We ran TASK on interstitial O near the SiO₂/Si(111) interface (0.7 Å into the Si from interface 2, bonded to 2 Si at charge 0, bonded to 2 Si at charge -2) (remark: one site in one model; one charge is only metastable; its rebonding leaves an atom further out short of a bond; the defect moves or rebonds away from this site; its depth differs with its charge; the same calculation in HSE06 missed its lab check) and found that its (0/-1) charge transition level above the Si VBM is 3.22 eV and its (0/-2) charge transition level above the Si VBM is 2.23 eV.